CoPtGeSi (Pmc21)
functional: PET-OMat-S (machine-learned potential)
E_f: -0.46 eV atom⁻¹